First-principles data

At the r2SCAN level, Ga3Pd2PtZr3 (P-6, No. 174) shows an interband ε_2 at 3 eV of 16 and an interband ε_2 at 5 eV of 11.
According to r2SCAN, Zr4P3S (R-3m) has a Zr 4d orbital occupancy per atom of 3.1, an occupied Zr 4d band centre relative to E_F of -3.51 eV, a P 3p orbital occupancy per atom of 3.8, an occupied P 3p band centre relative to E_F of -4.22 eV, a S 3p orbital occupancy per atom of 4.7 and an occupied S 3p band centre relative to E_F of -5.52 eV.
At the r2SCAN level, Ge2In3La3Pt (P-62m, No. 189) shows a mean Bader basin volume V_Bader of La of 23.6 Å³, a mean Bader basin volume V_Bader of Pt of 26.6 Å³, a mean Bader basin volume V_Bader of In of 23.5 Å³ and a mean Bader basin volume V_Bader of Ge of 28.3 Å³.
At the r²SCAN+rVV10 level, CuGdSnTe3 (Cmcm, No. 63) shows a formation energy from the elements of -0.75 eV/atom.
According to r²SCAN+rVV10, As2CaU (R-3m, No. 166) has a magnitude of e²qQ/h at the As site of 8.15 MHz and a highest ν_NQR(As) of 4.68 MHz.
At the r²SCAN+rVV10 level, C11H11N3O4 (P-1, No. 2) shows a mean atomic volume of 8.6 A^3/atom.
At the r2SCAN level, In5RhZr (P4/mmm, No. 123) shows a mean Bader basin volume V_Bader of Zr of 17.5 Å³, a mean Bader basin volume V_Bader of Rh of 20.7 Å³ and a mean Bader basin volume V_Bader of In of 22.7 Å³.
At the r2SCAN level, AuIr5Sc6 (Cmmm, No. 65) shows a D_calc of 11.6 g/cm^3.